LaMnSi2 in Cmcm, +2.4% biaxial strain in the (100) plane by DFT-PBE → electronic density of states near the Fermi level (within about 0.2 eV) 0.408 states/eV per atom, spin polarization near EF -12.39 %, largest local spin magnetic moment μ_spin 2.016 Bohr magnetons, strain energy Es 11.32 meV per atom, mean biaxial stress (tension positive) 3.936 GPa [observed: unstrained LaMnSi2 (TbFeSi2 type, Cmcm): ordered moment = 2.07 μB (for Mn, neutron diffraction)]
IrO2 in P4_2/mnm by revPBE → electronic density of states near the Fermi level (within about 0.2 eV) 0.483 states/eV per atom
PbCdSeTe in Amm2, under 2 GPa by DFT-PBEsol → electronic density of states near the Fermi level (within about 0.2 eV) 0.127 states/eV per atom
LiFeO2 in P63mc, +0.75% biaxial strain in the (0001) plane by DFT-PBE (remark: not the ground state; doubtful) → electronic density of states near the Fermi level (within about 0.2 eV) 0.580 states/eV per atom